Computed values

[ωB97M-V/SMD//B3LYP-D4] the aqueous cleavage of the Si-N bond of SiF3-N(SiH3)2 (a cluster model of silicon nitride) by OH⁻, 2 further explicit waters, etchant at 1 mol/L, associative path (remark: this method missed its lab check; no saddle was found, so a constrained structure stands in for it; in ωB97M-V/SMD it lies below a neighboring minimum, so is no barrier from that side): Gibbs energy of the first transition state relative to the separated reactants (Si-O forms and H transfer, 25 °C) = 32.0 kJ/mol
[ωB97M-V/SMD//B3LYP-D4] the aqueous cleavage of the Si-N bond of Si(NH2)2(OH)-N(SiH3)2 (a cluster model of silicon nitride) by H3PO4 with H3O⁺, 3 further explicit waters, etchant at 1 mol/L, its parts already together, associative path (remark: this method missed its lab check; in ωB97M-V/SMD it lies below a neighboring minimum, so is no barrier from that side): Gibbs energy of the first transition state relative to the separated reactants (Si-O forms, 25 °C) = -13.3 kJ/mol
[DLPNO-CCSD(T)/CBS//B3LYP-D4 plus ωB97M-V/SMD solvation] aqueous cleavage of the Si-As bond of SiF3-AsH2 (a cluster model of arsenic-doped silicon) by F⁻, extra explicit waters: 3, etchant: 1 M, mechanism: associative (remark: this method missed its lab check; no saddle was found, so a constrained structure stands in for it): Gibbs energy of the first transition state relative to the separated reactants (Si-F forms, 25 °C) = 34.0 kJ/mol
[r²SCAN-D4/SMD//B3LYP-D4] NH3-assisted hydrolysis of the Si–O bond in Si(CH3)2(OH)-OSiH3 (a low-k organosilicate cluster model) in aqueous solution, extra explicit waters: 3, etchant: 1 M, mechanism: associative (remark: this method missed its lab check; in ωB97M-V/SMD it lies below a neighboring minimum, so is no barrier from that side): Gibbs energy of the first transition state relative to the separated reactants (Si-O forms and H transfer, 25 °C) = 69.1 kJ/mol